Simulation summary

Pr2Cu5Al5 (Pmmm) by r2SCAN -> density 6.00 g/cm³, energy above competing phases 96 meV/atom, states at Fermi level 0.48 per eV per atom